Relaxed structures from a DFT study of an O vacancy near the interface of ZrO2/SiO2 on Si(001)

They can include metastable forms and reference structures, such as a clean host or a free molecule. Learned potentials proposed many of the starting structures, and made any amorphous part.

A periodic cell (H8O259Si244Zr66, charge +2), relaxed in HSE06:
577
Lattice="10.8885 10.8885 0 -10.8885 10.8885 0 1.0815 -0.3679 38.1182" pbc="T T T"
Si 2.007 7.779 0.017
O -8.011 13.504 0.114
O -2.66 8.101 0.209
O 2.82 13.601 0.151
O -2.616 18.998 0.216
Si -6.834 14.622 0.318
Si 4.005 14.716 0.304
Si -1.456 20.135 0.298
Si 1.583 1.673 0.422
O 2.294 6.213 0.37
Si 3.851 9.24 0.4
Si -1.562 9.305 0.389
Si 1.567 12.6 0.433
Si 1.975 17.91 0.403
Si -6.817 9.351 0.455
Si -3.726 17.849 0.504
Si -1.745 3.539 0.614
Si -3.737 6.923 0.568
Si -3.407 12.688 0.611
Si 7.47 12.653 0.584
Si -1.745 14.459 0.641
Si 0.217 8.296 1.546
Si 2.994 5.372 1.614
Si 2.787 10.924 1.634
Si 0.207 19.005 1.571
Si 5.516 8.157 1.686
Si -8.095 10.897 1.653
Si 8.432 10.879 1.733
Si -5.231 13.61 1.716
Si 5.65 13.656 1.672
Si 2.996 16.321 1.743
Si 0.073 2.72 1.841
Si -2.57 5.358 1.825
Si -5.303 8.16 1.793
Si -2.506 10.928 1.8
Si -2.625 16.267 1.825
Si 0.068 13.636 1.868
Si 1.519 4.138 3.041
Si -1.074 6.794 2.965
Si -9.4 9.5 3.028
Si 6.94 9.541 3.011
Si -6.656 12.223 3.014
Si 4.243 12.253 2.98
Si -1.146 17.665 3.021
Si 4.238 6.771 3.074
Si -3.915 9.543 3.102
Si 1.472 9.595 3.061
Si 1.521 15.029 3.089
Si -1.143 1.268 3.197
Si -3.981 4.093 3.175
Si -6.591 6.77 3.166
Si -1.144 12.189 3.229
Si -4.009 14.988 3.183
Si -2.566 2.688 4.45
Si 2.89 2.728 4.379
Si 0.195 5.473 4.435
Si -2.484 8.146 4.369
Si -8.017 8.166 4.419
Si 2.856 8.183 4.38
Si -5.307 10.891 4.436
Si 5.588 10.898 4.388
Si 2.896 13.611 4.388
Si -2.557 19.04 4.358
Si 5.559 5.461 4.519
Si -10.675 10.816 4.508
Si -2.583 13.599 4.468
Si 0.173 16.361 4.462
Si -5.267 5.446 4.557
Si 0.206 10.865 4.559
Si 1.565 1.359 5.793
Si -1.186 4.085 5.775
Si 4.205 4.067 5.813
Si -3.846 6.822 5.81
Si 1.535 6.831 5.789
Si 6.989 6.823 5.795
Si -6.648 9.519 5.798
Si -1.189 9.487 5.822
Si 4.24 9.529 5.762
Si 9.677 9.479 5.793
Si -3.943 12.241 5.806
Si 6.947 12.232 5.786
Si 1.577 12.273 5.827
Si -1.195 14.975 5.801
Si 4.223 14.951 5.817
Si 1.525 17.714 5.806
Si 0.181 2.722 7.14
Si 5.618 8.185 7.147
Si -2.561 10.877 7.139
Si 8.326 10.873 7.127
Si -2.521 5.437 7.178
Si 2.875 5.464 7.15
Si 0.177 8.145 7.181
Si -5.248 8.175 7.153
Si -7.979 10.899 7.179
Si 2.919 10.894 7.176
Si -5.29 13.611 7.157
Si 0.179 13.622 7.165
Si 5.607 13.599 7.153
Si -2.55 16.336 7.169
Si 2.88 16.345 7.152
Si 0.156 19.037 7.173
Si 1.528 4.107 8.505
Si -6.62 6.796 8.504
Si 4.261 6.802 8.506
Si -3.894 9.537 8.524
Si 1.54 9.519 8.516
Si 6.99 9.536 8.515
Si -1.203 12.243 8.496
Si 9.683 12.243 8.483
Si -6.611 12.258 8.542
Si 4.284 12.254 8.542
Si -3.926 14.964 8.514
Si 1.531 15.002 8.519
Si 6.97 14.958 8.508
Si -1.191 17.688 8.549
Si 1.526 20.408 8.509
Si -1.173 6.797 8.555
Si 0.14 10.862 9.847
Si 11.023 10.864 9.843
Si 2.922 2.78 9.855
Si 0.184 5.436 9.905
Si 5.617 5.442 9.88
Si -7.967 8.174 9.867
Si -2.549 8.171 9.897
Si 2.924 8.175 9.878
Si 8.331 8.172 9.897
Si -5.227 10.905 9.891
Si 5.665 10.903 9.891
Si -2.571 13.593 9.873
Si 8.321 13.589 9.87
Si 2.925 13.664 9.857
Si 0.175 16.332 9.905
Si 5.621 16.323 9.877
Si 1.531 1.372 11.087
Si 1.533 12.26 11.093
Si -1.229 4.078 11.213
Si -3.928 6.809 11.235
Si 1.56 6.816 11.239
Si 6.958 6.81 11.241
Si -6.564 9.523 11.217
Si 4.33 9.525 11.223
Si -1.231 14.969 11.218
Si 1.557 17.708 11.236
Si 4.288 4.101 11.29
Si -1.209 9.534 11.284
Si 9.674 9.536 11.281
Si -3.89 12.243 11.306
Si 7.002 12.241 11.306
Si 4.289 14.986 11.289
Si -7.949 10.969 12.416
Si 2.943 10.97 12.422
Si 0.15 2.65 12.452
Si 0.149 13.539 12.455
Si -2.572 5.463 12.589
Si 2.944 5.515 12.629
Si 0.197 8.174 12.598
Si -2.576 16.35 12.598
Si 2.941 16.402 12.625
Si 0.194 19.064 12.596
Si -5.231 8.17 12.656
Si 5.66 8.174 12.661
Si -2.581 10.848 12.718
Si 8.307 10.848 12.721
Si -5.236 13.618 12.678
Si 5.653 13.615 12.676
Si 1.509 4.04 13.724
Si 1.509 14.929 13.729
Si -9.245 9.604 13.764
Si 1.646 9.603 13.767
Si -1.18 6.818 13.948
Si -6.635 12.199 13.941
Si 4.255 12.202 13.948
Si 9.766 12.21 13.95
Si -1.126 12.209 13.953
Si 6.994 15.01 14.038
Si -1.181 17.707 13.952
Si 4.234 6.915 14.08
Si -3.899 15.007 14.05
Si 4.234 17.798 14.079
Si -3.904 9.474 14.171
Si 6.986 9.476 14.178
Si 2.604 2.521 15.086
Si 0.025 5.182 15.079
Si 2.604 13.411 15.094
Si 0.021 16.068 15.084
Si 0.547 0.191 15.185
Si -2.181 2.976 15.203
Si -7.627 8.774 15.231
Si 3.262 8.776 15.236
Si -5.812 10.4 15.242
Si 5.077 10.402 15.248
Si 0.546 11.078 15.186
Si -2.184 13.857 15.216
Si -5.041 5.759 15.346
Si 5.843 5.766 15.349
Si -2.661 7.846 15.496
Si 8.229 7.848 15.503
O 1.545 1.403 15.629
O 1.544 12.29 15.63
O -1.069 4.091 15.687
O -1.072 14.976 15.693
O -3.84 6.766 15.794
O 7.05 6.766 15.798
H 0.807 5.806 16.169
H 0.801 16.691 16.176
O 3.041 3.335 16.426
O 3.037 14.219 16.439
O 8.153 13.112 16.544
O 0.31 10.261 16.593
H -5.537 10.83 16.644
H 5.351 10.83 16.65
O -2.728 13.1 16.563
O 0.311 21.149 16.591
O 2.487 8.664 16.712
O 2.486 19.549 16.706
O 5.137 5.4 16.773
O 5.157 16.26 16.772
O -1.991 8.094 16.991
O -1.994 18.985 17
Si 1.286 9.376 17.555
Si 1.287 20.263 17.552
Si 2.587 3.398 17.973
O -0.845 5.941 18.05
Si 2.587 14.289 17.987
O -4.407 14.442 17.993
O 6.474 14.407 18.027
O 1.075 4.01 18.115
Si -3.015 13.624 18.061
Si 7.882 13.613 18.052
O 1.074 14.903 18.127
O -0.851 16.833 18.059
Si 5.316 4.652 18.178
Si -1.099 7.53 18.232
Si 5.326 15.528 18.188
Si -1.098 18.422 18.239
O 0.335 8.272 18.255
O 0.337 19.16 18.255
O -1.653 3.501 18.53
O -1.655 14.391 18.539
O -8.236 12.805 18.59
O 2.648 12.811 18.613
O 3.825 4.209 18.666
Si -0.378 4.518 18.677
O -8.917 10.27 18.718
O 1.97 10.273 18.721
O 3.829 15.102 18.673
Si -0.381 15.41 18.685
O -3.378 12.414 19.047
O 7.561 12.369 19.008
O -4.945 5.574 19.366
O 5.92 5.578 19.371
Si -8.825 11.659 19.536
Si 2.058 11.657 19.55
O -1.848 7.773 19.685
O -1.84 18.675 19.696
O 0.564 1.262 19.945
O 0.559 12.142 19.961
O -4.228 10.125 20.068
O 6.684 10.107 20.053
O -0.16 4.741 20.261
Si -3.343 11.472 20.339
Si 7.569 11.457 20.318
O -0.169 15.634 20.268
O -1.764 11.141 20.57
O 9.144 11.138 20.599
Si -4.49 5.207 20.876
O -7.943 11.502 20.885
O 2.936 11.491 20.9
Si -4.517 16.09 20.878
Si -0.46 1.037 21.145
Si -0.485 11.916 21.142
O -3.04 4.572 21.174
O -3.065 15.461 21.17
Si -1.658 8.01 21.28
Zr 5.994 8.816 21.348
Si -1.678 18.899 21.296
Zr -4.88 8.816 21.367
O -5.59 15.047 21.537
O 5.312 15.061 21.529
O -4.51 6.67 21.594
O 6.347 6.663 21.601
O -0.484 8.96 21.674
O -3.813 12.143 21.729
O 7.066 12.15 21.684
O -0.525 19.858 21.733
O 3.287 5.777 21.801
O 3.283 16.673 21.783
Zr -1.136 4.487 21.879
Zr -1.163 15.367 21.875
O -0.816 2.423 21.977
O -6.72 8.259 21.999
O -0.841 13.305 21.971
O -1.529 6.607 22.146
O 4.167 8.25 22.064
O -3.007 8.579 22.092
O 7.846 8.573 22.088
O -1.556 17.489 22.145
O 2.874 14.07 22.243
O 2.86 3.178 22.253
Si 3.917 4.378 22.306
O 1.573 7.688 22.294
Si 3.925 15.278 22.286
O 1.578 18.6 22.274
O 0.248 0.312 22.418
O 0.186 11.183 22.43
Si 3.038 7.188 22.525
Si 3.047 18.097 22.49
O 5.408 10.292 22.641
O -5.439 10.27 22.689
Zr -7.754 11.946 22.791
Zr 3.147 11.939 22.804
Zr 0.714 9.243 23.222
O 0.407 15.705 23.231
Zr 0.726 20.142 23.229
O 0.422 4.817 23.258
Zr -3.28 6.652 23.407
O -8.255 9.995 23.385
O 2.605 9.987 23.38
Zr -3.311 17.514 23.406
Zr -4.284 11.766 23.62
Zr 6.598 11.778 23.569
O -6.013 12.805 23.678
O 4.894 12.839 23.66
O 1.626 12.73 23.818
O 1.646 1.841 23.859
O 3.891 15.49 23.945
Zr -0.416 1.571 24.049
O 3.886 4.584 23.967
O -2.003 4.9 24.044
O -4.389 5.038 23.957
Zr -0.434 12.457 24.04
O -2.022 15.779 24.035
O -4.413 15.906 23.985
O -2.45 12.906 24.12
O 8.444 12.904 24.095
O 3.357 7.199 24.192
O -4.974 7.628 24.165
O 5.899 7.607 24.192
Zr 4.47 9.208 24.219
Zr 1.876 14.742 24.236
O 3.372 18.113 24.16
Zr 1.876 3.849 24.279
Zr -6.417 9.225 24.25
Zr -0.433 6.053 24.836
O 0.602 7.861 24.809
Zr -0.438 16.938 24.805
O 0.599 18.752 24.798
O -2.138 7.462 24.89
O 6.266 10.183 24.95
O -0.222 10.653 24.866
O 10.683 10.654 24.854
O -2.146 18.347 24.858
O -4.625 10.179 25.03
Zr 5.045 5.936 25.149
Zr 7.554 14.53 25.139
Zr 5.061 16.84 25.107
O 3.742 11.225 25.198
Zr -3.35 14.526 25.171
O -7.143 11.2 25.26
O 0.144 3.085 25.382
O 0.137 13.984 25.355
O 1.4 5.504 25.587
O -4.298 12.605 25.63
O 6.604 12.591 25.61
O 1.4 16.39 25.55
Zr -6.338 13.08 25.82
Zr 4.558 13.117 25.796
O 2.739 3.05 26.042
O 2.737 13.931 25.988
O 3.72 8.786 26.145
O -5.277 14.916 26.123
O 5.63 14.92 26.072
Zr 2.169 18.217 26.141
Zr 2.157 7.332 26.171
O -7.141 8.765 26.166
O -4.155 6.303 26.475
O 6.724 6.29 26.48
O 8.655 9.794 26.613
O 3.785 16.922 26.65
O -1.065 6.04 26.733
O 3.77 6.053 26.709
O -2.235 9.778 26.663
O -1.083 16.908 26.695
Zr 6.887 10.722 26.792
Zr -2.544 7.595 26.895
Zr 8.351 7.594 26.851
Zr 10.576 10.443 26.918
Zr -0.327 10.468 26.915
Zr -4.043 10.658 26.9
O 1.521 0.801 27.043
O -2.862 3.764 27.046
O 1.299 9.151 27.045
Zr 3.066 10.507 27.007
O 1.501 11.706 27.012
O 1.331 20.037 27.03
Zr -7.813 10.467 27.074
O -2.868 14.655 27.078
O -0.912 1.478 27.186
O -0.914 12.384 27.194
Zr 0.967 13.656 27.236
Zr 0.987 2.745 27.279
O -6.131 11.818 27.503
O 4.739 11.828 27.46
O 6.522 8.882 27.615
O -4.312 8.84 27.764
Zr -4.353 4.931 28.015
Zr -4.357 15.815 28.04
O -0.872 18.852 28.124
O -0.877 7.934 28.222
O 1.927 17.778 28.199
O -0.463 3.946 28.332
O 1.893 6.888 28.257
O -3.579 12.052 28.316
O 7.291 12.052 28.297
O -0.457 14.834 28.344
O 2.279 14.683 28.449
Zr -1.961 2.505 28.546
O 2.275 3.807 28.521
Zr -1.956 13.403 28.572
O 4.941 14.597 28.612
Zr 3.399 16.397 28.647
Zr 3.386 5.504 28.709
O -2.815 6.172 28.697
O -5.956 14.619 28.695
O -2.831 17.1 28.68
Zr -0.895 5.877 28.895
Zr -0.899 16.789 28.869
O -5.631 6.422 29.012
O 5.24 6.445 29.011
O 2.796 9.742 29.021
O 10.659 10.355 29.025
O -8.062 9.691 29.07
O -0.228 10.35 29.062
Zr 0.861 19.421 29.142
Zr 0.853 8.552 29.153
Zr 5.642 12.816 29.32
Zr 5.866 8.374 29.408
Zr -5.242 12.793 29.358
O 0.926 1.902 29.563
Zr -4.978 8.311 29.617
O 0.921 12.774 29.584
O -3.555 14.346 29.59
O 7.326 14.352 29.563
O -5.404 10.482 29.825
O 5.427 10.495 29.811
O 3.751 12.43 30.012
O -7.109 12.403 30.068
Zr 2.365 13.9 30.347
O 0.178 17.851 30.259
Zr 2.386 2.953 30.392
O 0.17 6.989 30.381
O 9.267 12.75 30.441
O 7.437 8.286 30.472
O -1.615 12.727 30.468
O 2.884 16.017 30.526
O 2.871 5.179 30.633
Zr 3.617 10.457 30.617
O -3.37 8.147 30.657
Zr -7.192 10.356 30.694
Zr 0.015 11.39 30.782
Zr 10.911 11.368 30.766
O -1.268 4.608 30.928
O 4.41 8.439 30.927
O -1.333 15.519 30.947
O -6.354 8.487 31.11
O 0.974 9.33 31.113
O 0.909 20.254 31.063
O -5 13.362 31.443
O 5.865 13.404 31.404
Zr -2.937 14.123 31.601
Zr 7.942 14.114 31.573
O 1.981 0.863 31.773
O 2.029 11.674 31.797
O 1.135 3.619 31.927
O 1.082 14.57 31.853
Si 7.75 8.414 32.047
Si -0.252 4.418 32.151
Si -3.097 8.403 32.226
O 3.532 14.277 32.215
Si -0.285 15.382 32.156
O 3.587 3.434 32.276
O -3.756 4.93 32.287
Zr 0.344 7.777 32.277
O -3.867 15.789 32.283
Zr 0.293 18.777 32.339
O 9.86 10.952 32.444
O -1.71 18.718 32.361
O 2.496 7.226 32.528
O 7.443 9.929 32.488
O -3.388 9.952 32.544
O -0.951 10.964 32.525
O 2.432 18.122 32.45
O -1.586 7.979 32.586
Zr 2.543 16.082 32.645
Zr 2.569 5.167 32.733
Si -6.005 13.48 32.716
Si 4.853 13.499 32.679
O 0.409 5.756 32.767
O 6.508 7.555 32.798
Zr 4.26 7.998 32.779
O -3.027 12.587 32.83
O 7.811 12.575 32.797
O 0.37 16.711 32.782
O -7.656 9.848 32.879
O 3.34 9.798 32.949
O -4.273 7.555 33.031
Si -2.435 11.132 33.149
Si 8.395 11.111 33.103
O -6.619 12.017 33.074
O 4.31 12.005 33.05
O 4.751 16.846 33.085
Zr -6.806 7.97 33.18
Si 2.826 11.337 33.188
Si -8.128 11.371 33.163
O -1.085 3.548 33.264
Si -4.508 5.907 33.294
Si 6.409 5.934 33.315
O 4.744 6.015 33.322
O -1.091 14.48 33.275
O 5.427 14.203 34.03
O -5.423 14.188 34.065
O 0.296 19.622 34.127
O 1.928 0.791 34.475
O 1.966 11.609 34.491
O 2.461 16.102 34.597
O 2.268 5.527 34.719
O 0.752 7.856 34.672
O 8.224 10.911 34.717
O -3.644 16.79 34.687
O -3.85 5.722 34.771
O -2.589 10.951 34.766
Si -0.913 3.389 34.926
Si -0.887 14.305 34.934
O 3.459 18.485 35.022
O 0.637 2.9 35.269
O 0.629 13.717 35.258
O -1.373 4.848 35.444
O 8.819 13.306 35.432
O -2.099 13.393 35.45
O -1.594 18.346 35.446
O 3.474 2.565 35.498
O -1.844 7.39 35.461
O 3.484 13.388 35.498
O -1.224 15.785 35.479
Si 1.959 1.937 35.631
Si 1.711 6.721 35.599
Si 1.964 12.791 35.629
Si -5.77 13.646 35.583
Si 5.106 13.664 35.557
Si 2.465 17.335 35.645
Si -0.113 19.037 35.571
Si -2.561 5.931 35.722
Si 7.795 12.081 35.748
O -4.688 12.415 35.696
O 6.194 12.439 35.674
Si -2.355 16.945 35.682
Si -3.069 12.124 35.771
O 0.968 17.887 35.898
Si -0.381 7.831 35.959
O 2.856 7.468 36.473
O 0.443 6.556 36.621
O -5.434 14.625 36.836
O 5.419 14.649 36.812
O -0.079 20.094 36.822
O -0.217 9.166 36.86
O 1.872 1.221 37.073
O 1.867 12.097 37.084
O 2.854 16.754 37.105
O -3.093 5.896 37.241
H 5.451 9.35 37.201
O -3.015 16.857 37.153
O 8.108 11.636 37.252
O -2.743 11.68 37.272
H -0.21 3.602 37.394
H -5.081 9.557 37.366
H -0.2 14.491 37.415
O -6.822 7.86 38.084
